{"formula": "orthorhombic europium thioaluminate", "sg": "Cccm", "xc": "hybrid DFT (HSE06)", "computed band-gap energy [eV]": 3.2}
{"formula": "antifluorite magnesium germanide", "xc": "hybrid DFT (HSE06)", "computed band-gap energy [eV]": 0.5, "experiment": "band gap 0.55 eV (cubic)"}